Calculated properties

According to harmonic transition-state theory on RPBE//rev-vdW-DF2, adsorbed AlH3Cl → adsorbed AlH3 + adsorbed Cl on θ-CuAl2(101) with Al/Cu termination has a log10 of the forward rate constant in s⁻¹ (200 °C) of 10.9, a log10 of the forward rate constant in s⁻¹ (300 °C) of 11.2, a log10 of the forward rate constant in s⁻¹ (400 °C) of 11.4 and a log10 of the backward rate constant in s⁻¹ (300 °C, per site at unit coverages) of 9.3. According to RPBE//r2SCAN+rVV10, the reaction O-Hf(C5H5)2Me* + H2O → O-Hf(C5H5)2(OH)* + CH4 (co-reactant's ligand exchange; following O-H* + HfCp2Me2 → O-Hf(C5H5)2Me* + CH4; the grafted Hf is bonded to one O of the surface) on OH-terminated α-cristobalite SiO2(101), 4.9 single SiOH/nm² (1.63 nm² slab cell) (remark: not checked against measurements) has an adsorption energy before reaction (negative if bound) of -0.32 eV, a reaction energy (from the separated reactants to the separated products) of -1.76 eV, a reaction energy (from the separated reactants to the adsorbed products, before desorption) of -1.59 eV and a desorption energy of the gaseous product of -0.17 eV. According to r2SCAN ΔSCF on r2SCAN+rVV10 geometries, an O atom (bonded to C and Al, and to Hf of the surface) of intact adsorbed AlMe2(OiPr) on bare monoclinic HfO2(-111) (coverage 0.76 per nm²) (remark: its lab check passed, but had no case like this) has a core-level O 1s binding energy (from the vacuum level of the adsorbate-free surface, calibrated to one measured line) of 536.95 eV, a core-level O 1s binding-energy shift (relative to the substrate's own line) of 1.47 eV, an initial-state part of the O 1s shift (relative to the substrate's own line) of 0.57 eV and a final-state (screening) part of the O 1s shift (relative to the substrate's own line) of 0.90 eV. According to PBEsol, vanadium trialuminide (I4/mmm, tetragonal) (D0₂₂, (001)[110] shear, other stress components relaxed) (remark: not checked against measurements; in r2SCAN an instability sets in before the peak) has an engineering shear strain at the peak stress of 24.5 %. At the r2SCAN+rVV10 level, the band of the antisymmetric N-H stretch of NH2 bonded to Hf (2 modes per cell) at the reacting site after the step N-Hf(NH2)(NMe2)2* + NH3 → N-Hf(NH2)2(NMe2)* + HNMe2 (earlier: Hf(NMe2)4 binds at N-H and loses NMe2 as HNMe2, then NH3 replaces the grafted group's NMe2 with NH2, releasing HNMe2) on NH2/NH-terminated β-Si3N4(0001) (6.0 NH2 nm⁻², 6.0 NH nm⁻²) (lateral cell size 1.5 nm²) (remark: such values missed their lab check in r2SCAN+rVV10; the product may have lower forms) shows a harmonic wavenumber of the band's lowest mode of 3567 cm-1 and a harmonic wavenumber of the band's highest mode of 3598 cm-1. At the HSE06 level, the (F_{O} + H_{i}) complex in HZO (Pc, monoclinic) (O site, 1 Hf + 2 Zr neighbours at a mean 2.11 Å, net moment 1 μB at charge +1 and 0 μB at charge 0, metastable form at charge 0) (remark: one charge is never the lowest (negative U); such energies were too low in their lab check) shows a vertical photoionization energy (electron release from charge 0) of 1.73 eV. At the r2SCAN level, AlP (F-43m) with Sn replacing 1.56% of the Al atoms (3.8×10²⁰ cm⁻³) (periodically doped with neutral impurities, r2SCAN cell parameters from before doping) (remark: not checked against measurements) shows a change from spin-orbit coupling in the Fermi level's depth in the band (undoped host with as many electrons in rigid bands) of 0.000 eV. At the r2SCAN ΔSCF on r2SCAN+rVV10 geometries level, an N atom (bonded to 2 C and Ti) of intact adsorbed Ti(NMe2)4 on bare W(110) slab (at a coverage of 0.88/nm²) (remark: not checked against measurements; at best metastable, as a reacted form is lower) shows an initial-state part of the N 1s shift (relative to N bonded to 2 C and Ti in gaseous Ti(NMe2)4, after adding the adsorbate-free surface's work function) of 1.71 eV. At the HSE06-D3(BJ)//r2SCAN+rVV10 level, the reaction N2H4(g) + CH3* → N2H3* + CH4(g) (exchange with a surface group; the molecule's H atom bonds to the surface group's C atom, and the rest of the molecule stays on the surface) at a surface Ga atom on otherwise H-terminated GaN(0001) (θ(H) = 3/4, H adsorbed on a neighbouring Ga atom, in-plane cell area 1.05 nm²) (remark: not checked against measurements) shows an activation barrier (from the adsorbed state) of 1.56 eV, a transition-state energy (relative to the separated reactants) of -0.72 eV and a reverse barrier (from the adsorbed products) of 1.08 eV. At the PBEsol on HSE06 geometries level, an Au_{Si} center in zinc blende silicon carbide (3C polytype, charge -2, spin 1/2, about Cs symmetry, nucleus: C with 4 Si at 1.87 to 1.90 Å, 6.38 Å from the atom with the most spin, mean of 2 alike) shows an isotropic ¹³C hyperfine coupling a of 14.8 MHz, an axial ¹³C hyperfine coupling b (A∥ = a + 2b) of 2.05 MHz and a net spin on the atom (in its Voronoi cell) of 0.021 electrons. At the RPBE on r2SCAN+rVV10 geometries level, a shorted capacitor of polar (Pca21) Hf0.5Zr0.5O2 (001) between W(110) electrodes (8 cation planes thick, ordered alloy, bcc W strained to fit the film, abrupt single-domain model, polarization counted from cubic fluorite, with 1/2 H added for each outermost cation at its top interface, polarized toward the top interface) (remark: not checked against measurements) shows an out-of-plane electric field in the film (negative if it opposes the polarization) of 1.7 MV/cm. At the r2SCAN level, Zn diffusing by the vacancy mechanism in titanium disilicide (Cmcm, orthorhombic) (on the Si site, paired with a V_Si, axes a < c < b) shows a Bader charge of Zn (in the lowest state) of -0.15 e, a magnetic moment of Zn (in the lowest state) of 0 μB, a relaxation volume (in the lowest state) of -2.1 Å³, a shortest Zn-Si distance (in the lowest state) of 2.50 Å and a shortest Zn-Ti distance (in the lowest state) of 2.71 Å. According to PBEsol on HSE06 geometries, the (Zn_{Al} + Zn_{Al}) complex in w-aluminum nitride (charge +1, spin 3/2, about Cs symmetry, nucleus: N with 2 Al at 1.86 to 1.92 Å and 2 Zn at 1.99 Å, 3.27 Å from the atom with the most spin) has an isotropic ¹⁴N hyperfine coupling a of 3.30 MHz, an axial ¹⁴N hyperfine coupling b (A∥ = a + 2b) of 4.79 MHz, a quadrupole coupling eQVzz/h of ¹⁴N of 2.95 MHz and a net spin on the atom (in its Voronoi cell) of 0.432 electrons. At the rev-vdW-DF2 level, the band of the Mo-O stretch of O bonded to Mo (one mode per cell) at the reacting site after the step O-H* + MoO2Cl2 → O-MoO2Cl* + HCl on hydroxylated m-ZrO2(001) with 7.5 bridging OH/nm² (lateral cell size 1.1 nm²) (remark: the product may have lower forms) shows a mean length of the stretching bonds of 1.702 Å. According to HSE06 on r2SCAN+rVV10 geometries, lanthanum and tantalum co-doped tetragonal-phase ZrO2 (P42/nmc), at 6.25% and 6.25% of cation sites, respectively (-2% biaxial strain relative to the polar phase's (001) plane, lowest-energy orientation for this phase, one Zr28La2Ta2O64 SQS cell) (remark: the same calculation in r2SCAN+rVV10 missed its lab check) has an energy relative to the polar Pca21 film of -1.0 meV per formula unit. At the r2SCAN with semicore states level, an In atom (bonded to 6 O at 2.16 to 2.26 Å) in amorphous oxide with a metal composition of In:Ga:Zn = 3:1:1 (melt-quench model no. 6, without defects) (remark: such values missed their lab check, which had only other elements; a learned potential made the glass; the sign means little, as η is near 1) shows a quadrupole coupling C_Q of ¹¹⁵In of 109 MHz. At the harmonic transition-state theory on RPBE//rev-vdW-DF2 level, the surface reaction Si2Cl6(a) → 2 SiCl3(a) on Si-terminated TaSi2 (10-12) precovered with 11.8 Si per square nanometre (simulation cell of 1.53 nm² in the surface plane) (remark: may be too fast, as any rise to the separated fragments isn't counted; the reactant is unbound in this method, so this means little) shows a log10 of the forward rate constant in s⁻¹ (200 °C) of -12.0, a log10 of the forward rate constant in s⁻¹ (300 °C) of -7.7 and a log10 of the forward rate constant in s⁻¹ (400 °C) of -4.6. At the DD-r2SCAN level, a v_{Al} center in theta-aluminum oxide (on Al bonded to 4 O at 1.77 Å on average, magnetization 3 μB per cell at charge 0 and 2 μB per cell at charge -1) (remark: the spin is unsure; such values missed their lab check) shows a vertical emission energy if radiative (electron capture at charge 0) of 4.59 eV, a vertical photoionization energy (electron release from charge -1) of 7.87 eV, a vertical emission energy if radiative (hole capture at charge -1) of 0.79 eV and a vertical photoionization energy (hole release from charge 0) of 4.06 eV. At the r2SCAN+rVV10//rev-vdW-DF2 level, the reaction CHCHCHCHCCHCH* → CHCHCCHCHCHC* + H* on Ni/Si-terminated NiSi(010) (axes b < a < c) (remark: not checked against measurements; the surface itself rearranges) shows a reaction energy (each species adsorbed separately) of -0.82 eV. According to PBEsol on rescaled r2SCAN geometries, the V_Al–F complex in Ti2AlN (P6_3/mmc, hexagonal) (remark: not checked against measurements) has a log10 of the vacancies per host atom needed to trap half of the F (100 °C) of -26.7, a log10 of the vacancies per host atom needed to trap half of the F (400 °C) of -15.0 and a log10 of the vacancies per host atom needed to trap half of the F (800 °C) of -9.6. At the HSE06 level, the (F_{O} + Y_{Zr}) complex in zircon (ZrSiO4) (charge +1, spin 1/2, about C1 symmetry, nucleus: Zr with 8 O at 2.07 to 2.31 Å, 2.2 Å from the atom with the most spin) (remark: the isotropic part is numerically unsure by about 3 MHz; the isotropic part lacks core polarization) shows a principal ⁹¹Zr hyperfine value (smallest in size) of 10.4 MHz, a principal ⁹¹Zr hyperfine value (middle in size) of 11.1 MHz and a principal ⁹¹Zr hyperfine value (largest in size) of 12.6 MHz. At the harmonic transition-state theory on optB88-vdW//rev-vdW-DF2 level, the reaction Hf(CH3O)(MeCp)2(CH3)* → Hf(cyclo[C(CH2)CHCHCHCH])(CH3O)(MeCp)(CH3)* + H* on Si-terminated HfSi(210) (axes b < c < a) (remark: the same calculation in rev-vdW-DF2 missed its lab check on barriers) shows a log10 of the forward rate constant in s⁻¹ (200 °C) of 3.1, a log10 of the forward rate constant in s⁻¹ (300 °C) of 4.7, a log10 of the forward rate constant in s⁻¹ (400 °C) of 5.9 and a log10 of the reaction probability per collision from the gas (300 °C) of -0.1. At the r2SCAN+rVV10 level, the band of the bend of CH bonded to two C and Ru (mixed with the C-C stretch of CH bonded to two C and Ru; the 5th highest in wavenumber of 7 such; 7 modes per cell) at the reacting site after the step RuCp2 → C10H9Ru* + H* (RuCp2 dissociates at a C-H bond of a ring) on Ir(111) with a (2×2) O adlayer at quarter-monolayer coverage in fcc hollows (lateral cell size 1.0 nm²) (remark: such values missed their lab check in r2SCAN+rVV10; the product may have lower forms) shows a harmonic wavenumber of the band's lowest mode of 1006 cm-1 and a harmonic wavenumber of the band's highest mode of 1079 cm-1. According to r2SCAN-D4/SMD//B3LYP-D4 with no outer waters, the aqueous conversion of [Ta(C3H2O4)(C3H3O4)(OH)3]⁻ (distorted octahedral, singlet, ligand bound by 3 carboxyl O, protonated at carboxyl O) to [Ta(C3H2O4)2(OH)2]⁻ (octahedral, singlet, ligand bound by 4 carboxyl O) (balanced by liquid water; ligand, in any protonation state: malonate) (remark: not checked against measurements) has a standard Gibbs energy change at 25 °C of -13.2 kJ/mol.